* Sc2CuAl in P4/mmm: r²SCAN mean interband ε2 from 800 to 2500 nm 22
* Y3Pd3Al2 in P63/mcm: r²SCAN colour CIELAB (L*) 78, colour CIELAB (a*) 0.00, colour CIELAB (b*) 10, colour CIELAB (C*) 10